DFT results

crystal  symmetry  system  method  result  measured
tetragonal Ta5Cr4  I4/mmm, no. 139  -3% biaxial strain in the (110) plane  r2SCAN meta-GGA  average volume per atom 14.7 A^3/atom  -
cubic ordered Ge0.5Si2.5N4  F-43m, no. 216  -  WC  average volume per atom 8.7 A^3/atom  -
B2 TiRu  -  -1.5% uniaxial strain along [111]  HSE06 hybrid DFT  computed E_gap 0.00 eV  unstrained TiRu (B2, Pm-3m): band gap 0 eV (a metal, no gap)
tetragonal Al2GeS  I-42d, no. 122  at 2 GPa  r2SCAN meta-GGA  conduction-band effective mass 0.31 mₑ  -
tetragonal HfGeO4 (hafnium germanate)  I4_1/a, no. 88  -  MN12-L  median of the optical transition energies 10.61 eV  -
orthorhombic LuZrNO2  Imma, no. 74  -  MACE-MPA-0 (machine-learned potential)  formation energy per atom -2.70 eV per atom  -
CaNi2Pd2Ga6  Amm2  -  r2SCAN-L  average DOS within approximately ±0.4 eV of the Fermi level 0.374 states/eV per atom  -
rhombohedral LaNa3Se3  R-3, no. 148  -  r2SCANh  lowest photon energy hν with α ≥ 10 μm⁻¹ 4.001 eV; optical reflectivity at a wavelength of 589 nm 14.22 %; n at 589 nm 2.211; Im(ñ) at 589 nm 0.000; n at 193 nm 2.150; Im(ñ) at 193 nm 1.381  -